Simulation summary

## In4BAs3Sb2 (Cm)
DFT-PBEsol results
density of states within about 0.2 eV of the Fermi level: 0.092 states/eV per atom

## YZrGe (P4/nmm)
r2SCAN+SOC results
density of states within about 0.2 eV of the Fermi level: 0.700 states/eV per atom

## TiRu2NiAl2 (Cmmm), on the lattice of TiRu2RhAl2
DFT-r2SCAN results
density of states within about 0.2 eV of the Fermi level: 0.238 states/eV per atom

## MoTa2VC3 (R3m)
DFT (LDA) results
density of states within about 0.2 eV of the Fermi level: 0.479 states/eV per atom

## Ru2Ni (I4/mmm)
HSE03+SOC results
density of states within about 0.2 eV of the Fermi level: 0.956 states/eV per atom
mean Fermi velocity: 4.415 10⁵ m/s

## V3Mo5 (P4/mmm)
optB88-vdW results
remark: doubtful: the average over energy may be far from the value at the Fermi level itself, and can even change the other way
density of states within about 0.2 eV of the Fermi level: 0.574 states/eV per atom

## TaRuGe (P-6m2)
PBEsol+SOC results
density of states within about 0.2 eV of the Fermi level: 0.511 states/eV per atom
mean Fermi velocity: 5.642 10⁵ m/s

## Be5Cu (F-43m)
TPSS results
density of states within about 0.2 eV of the Fermi level: 0.156 states/eV per atom

## CrRh4 (I4/m), uniaxial strain ε = +0.5% along [100]
MGGAC results
density of states within about 0.2 eV of the Fermi level: 0.957 states/eV per atom
spin polarisation near the Fermi level: 23.80 %
largest spin moment on one atom: 3.069 μB

## Ti2TaVC4 (P2/m)
optB88-vdW results
density of states within about 0.2 eV of the Fermi level: 0.394 states/eV per atom

## Si5C2Ge3 (R3m), under 8 GPa
optPBE-vdW results
density of states within about 0.2 eV of the Fermi level: 0.145 states/eV per atom

## Ga2Al3N3P2 (R3m), under 2.5 GPa
DFT-HSE06 results
density of states within about 0.2 eV of the Fermi level: 0.031 states/eV per atom